DFT results

Calculations on argutite (GeO2) with DFT (LDA) yield a density of 6.295 g/cm³, a mean distance to the nearest neighbour of 1.875 Å, a lattice constant a of 4.384 Å, a lattice constant c of 2.872 Å and a shortest distance from Ge to another atom of 1.875 Å. Experiment gives it a density of 6.277 g/cm³ (rutile) and a = 4.4, c = 2.87 Å (C4 (rutile) type).
With DFT-PBE, we obtain for Na3SrYSe4 in P-43m a density of 3.151 g/cm³, a mean distance to the nearest neighbour of 2.853 Å, a lattice constant a of 6.663 Å and a mean distance from the Sr site to its 4 nearest neighbours of 2.984 Å.